DFT results

Crystal	System	Theory	Remark	C_Q(¹⁷O) [MHz]	Quadrupole asymmetry parameter η
amorphous InGaZnO4 with a low mass density of 5.53 g cm⁻³	O atom (neighbours Ga at 1.77 Å (which has 3 O), In at 2.18 Å (5 O), In at 2.21 Å (5 O); 2.66 Å from the defect) at an O vacancy (charge +2; the missing O was bonded to 1 In, 1 Ga and 2 Zn; nearest metals Ga at 2.4 Å, In at 2.5 Å, Zn at 2.5 Å, Zn at 2.8 Å and Ga at 3.2 Å)	HSE06 on r2SCAN geometries	such values missed their lab check; a learned potential made the glass	7.17	0.04